* Si: the Si(001) surface with 2 F and 1 Si added, structure 62eeec: r2SCAN net change in energy since the start -3.24 eV
* HfO2: polar orthorhombic HfO2 with 1 N, 1 Zr and 3 H added, and 1 Hf and 1 O removed, in charge state +2, structure 5f618f: PBEsol net change in energy since the start -0.26 eV
* SiC: 4H-SiC with 2 O and 1 H added, structure f9aa19: PBEsol net change in energy since the start -3.91 eV
* AlN: AlN with 1 C and 2 O added, and 2 N removed, in charge state −2, structure 2636e6: r2SCAN net change in energy since the start -0.67 eV
* SiO2: α-quartz with 1 O and 3 H added, and 1 Si removed, structure 9367d2: PBEsol net change in energy since the start -11.71 eV
* Ge: the Ge(001) surface with 3 O and 2 H added, structure 2e780b: PBEsol net change in energy since the start 0.53 eV